First-principles data

1. ZnCr4C2P (P-6m2, No. 187): DFT (PBEsol) lowest q = 0 optical phonon frequency ν_opt (minus sign if imaginary) 96.99 cm-1